DFT results

Zn2PI [R3m], nanosheet, N = 3 layers
functional: rev-vdW-DF2
remark: doubtful: the result may have an error that comes from the set-up or the analysis
calculated band gap: 0.87 eV

Li2IrGa [F-43m], (110) surface, 10.5 Å film
functional: DFT (PBE)
calculated band gap: 0.00 eV